DFT results

germanium, electron transport / r2SCAN with spin–orbit coupling (remark: The undoped crystal's own electrons and holes change the coefficient by 10 μV/K or more up to 10¹⁸ per cm³ at 600 K and up to 10¹⁹ at 900 K, and the second set's often at heavier doping and lower temperature too. Those values hang on the gap, and on giving electrons and holes the same relaxation time. r2SCAN usually makes a gap too narrow. HSE06 gives these bands a gap of 0.69 eV) / maximum S²σ/τ at 600 K for abs(S) ≥ 100 μV/K 40 ×10¹⁰ W/(m K² s) / maximum S²σ/τ at 900 K for abs(S) ≥ 100 μV/K 100 ×10¹⁰ W/(m K² s)
mercury(II) hydroxide fluoride (space group P2_12_12_1, orthorhombic), electron transport / r2SCAN with spin–orbit coupling / (PF/τ)_max (300 K) 3.4 ×10¹⁰ W/(m K² s) / (PF/τ)_max (600 K) 9.5 ×10¹⁰ W/(m K² s) / (PF/τ)_max (900 K) 17 ×10¹⁰ W/(m K² s)
β-lithium aluminide, positive charge carriers (holes) / HSE06 with spin–orbit coupling / (PF/τ)_max (300 K) 4.5 ×10¹⁰ W/(m K² s) / (PF/τ)_max (600 K) 14 ×10¹⁰ W/(m K² s) / (PF/τ)_max (900 K) 19 ×10¹⁰ W/(m K² s)
Zr2Ni2InSb (space group I-42d, tetragonal), positive charge carriers (holes) / HSE06 with spin–orbit coupling / (PF/τ)_max (300 K) 24 ×10¹⁰ W/(m K² s) / (PF/τ)_max (600 K) 47 ×10¹⁰ W/(m K² s) / (PF/τ)_max (900 K) 62 ×10¹⁰ W/(m K² s)
CaZn2As2 (space group P-3m1, trigonal), electron transport / r2SCAN with spin–orbit coupling (remark: The undoped crystal's own electrons and holes change the coefficient by 10 μV/K or more up to 10¹⁸ per cm³ at 900 K, and the second set's often at heavier doping and lower temperature too. Those values hang on the gap, and on giving electrons and holes the same relaxation time. r2SCAN usually makes a gap too narrow. HSE06 gives these bands a gap of 1.18 eV) / (PF/τ)_max (300 K) 15 ×10¹⁰ W/(m K² s) / (PF/τ)_max (600 K) 46 ×10¹⁰ W/(m K² s) / (PF/τ)_max (900 K) 83 ×10¹⁰ W/(m K² s)
Ba4Sn2O (space group P2_1/m, monoclinic), positive charge carriers (holes) / HSE06 with spin–orbit coupling / (PF/τ)_max (300 K) 2.8 ×10¹⁰ W/(m K² s) / (PF/τ)_max (600 K) 4.5 ×10¹⁰ W/(m K² s) / (PF/τ)_max (900 K) 4.6 ×10¹⁰ W/(m K² s)
TbCu4In (space group F-43m), holes / HSE / maximum S²σ/τ at 300 K for abs(S) ≥ 100 μV/K 39 ×10¹⁰ W/(m K² s)
Ga2GeSe (space group I-42d, tetragonal), electron transport / r2SCAN with spin–orbit coupling / maximum S²σ/τ at 300 K for abs(S) ≥ 100 μV/K 0.89 ×10¹⁰ W/(m K² s)
chalcopyrite BeSnAs2, positive charge carriers (holes) / HSE06 with spin–orbit coupling / (PF/τ)_max (300 K) 6.8 ×10¹⁰ W/(m K² s) / (PF/τ)_max (600 K) 26 ×10¹⁰ W/(m K² s) / (PF/τ)_max (900 K) 52 ×10¹⁰ W/(m K² s)
Mg4Te3S (space group Pmm2), holes / r2SCAN with spin–orbit coupling / (PF/τ)_max (300 K) 8.3 ×10¹⁰ W/(m K² s) / (PF/τ)_max (600 K) 14 ×10¹⁰ W/(m K² s) / (PF/τ)_max (900 K) 20 ×10¹⁰ W/(m K² s)
ordered Cd0.2Zn0.8Te (space group P3m1, trigonal), positive charge carriers (holes) / r2SCAN with spin–orbit coupling / (PF/τ)_max (300 K) 2.0 ×10¹⁰ W/(m K² s) / (PF/τ)_max (600 K) 6.5 ×10¹⁰ W/(m K² s) / (PF/τ)_max (900 K) 14 ×10¹⁰ W/(m K² s)
K2Zr(BO3)2 (space group R-3m), electrons / HSE06 with spin–orbit coupling / (PF/τ)_max (300 K) 4.3 ×10¹⁰ W/(m K² s) / (PF/τ)_max (600 K) 12 ×10¹⁰ W/(m K² s) / (PF/τ)_max (900 K) 19 ×10¹⁰ W/(m K² s)
Zr3Pd4Bi4 (space group I-42m, tetragonal), electron transport / r2SCAN with spin–orbit coupling (remark: The undoped crystal's own electrons and holes change the coefficient by 10 μV/K or more up to 10¹⁸ per cm³ at 600 K and up to 10¹⁹ at 900 K, and the second set's often at heavier doping and lower temperature too. Those values hang on the gap, and on giving electrons and holes the same relaxation time. HSE06 gives these bands a gap of 0.54 eV) / (PF/τ)_max (300 K) 13 ×10¹⁰ W/(m K² s) / (PF/τ)_max (600 K) 37 ×10¹⁰ W/(m K² s) / (PF/τ)_max (900 K) 59 ×10¹⁰ W/(m K² s)
thorium nitride iodide (space group P4/nmm, tetragonal), positive charge carriers (holes) / HSE06 with spin–orbit coupling / maximum S²σ/τ at 300 K for abs(S) ≥ 100 μV/K 2.6 ×10¹⁰ W/(m K² s)
Sb3AsS6 (space group Pmc21), electrons / HSE06 with spin–orbit coupling / (PF/τ)_max (300 K) 4.8 ×10¹⁰ W/(m K² s) / (PF/τ)_max (600 K) 12 ×10¹⁰ W/(m K² s) / (PF/τ)_max (900 K) 19 ×10¹⁰ W/(m K² s)
Ba2InSbS5 (space group Cmc2_1, orthorhombic), positive charge carriers (holes) / r2SCAN with spin–orbit coupling / (PF/τ)_max (300 K) 10 ×10¹⁰ W/(m K² s) / (PF/τ)_max (600 K) 21 ×10¹⁰ W/(m K² s) / (PF/τ)_max (900 K) 26 ×10¹⁰ W/(m K² s)